First-principles data

1. Al(110)/TlBr(110), fit 3: r²SCAN+rVV10 with HSE06 band edges (remark: this method failed a lab check: a barrier's change between two metals on one substrate) electron barrier -0.0654 eV, hole barrier 1.92 eV
2. ThNi2(0001)/MgO(100): r²SCAN+rVV10 with HSE06 band edges (remark: this method failed a lab check: a barrier's change between two metals on one substrate) electron barrier 3.38 eV, hole barrier 3.32 eV
3. ZrNi3(10-10)/CaO(100): r²SCAN+rVV10 with HSE06 band edges (remark: this method failed a lab check: a barrier's change between two metals on one substrate) electron barrier 1.67 eV, hole barrier 3.64 eV
4. Ir(111) coating on CaF2(110): r²SCAN+rVV10 with HSE06 band edges electron barrier 5.25 eV
5. Rh(001) coating on BeO(11−20): r²SCAN+rVV10 with HSE06 band edges electron barrier 5.48 eV
6. P41212 Ti5Si4(100) on F-43m BAs(111)A, fit 4: r²SCAN+rVV10 with HSE06 band edges (remark: this method failed a lab check: a barrier's change between two metals on one substrate) electron barrier 1.20 eV, hole barrier 0.553 eV
7. Nb3Si2(110)/BaSe(100): r²SCAN+rVV10 with HSE06 band edges (remark: this method failed a lab check: a barrier's change between two metals on one substrate) electron barrier 0.158 eV, hole barrier 2.51 eV
8. TaSi2(10-10)/HgF2(110): r²SCAN+rVV10 with HSE06 band edges (remark: this method failed a lab check: a barrier's change between two metals on one substrate) electron barrier -0.176 eV, hole barrier 2.66 eV
9. TiO(001)/AlN(10-10): r²SCAN+rVV10 with HSE06 band edges (remark: this method failed a lab check: a barrier's change between two metals on one substrate) electron barrier 2.10 eV, hole barrier 3.55 eV
10. Mo(110) coating on MgAl2O4(001): r²SCAN+rVV10 with HSE06 band edges electron barrier 2.83 eV
11. a-Al2Zr2O7/4H-SiC insulator-semiconductor interface: r²SCAN with hybrid band edges (remark: a learned potential made the glass; this method failed a lab check: barrier for electrons) electron barrier 0.687 eV
12. HfC in contact with AlSb(110): r²SCAN with HSE06 band edges (remark: this method failed a lab check: a barrier's change between two contacts on one III–V crystal; this method failed a lab check: a barrier's change between two nitrides or other such compounds on Si or Ge) electron barrier 0.723 eV, hole barrier 0.848 eV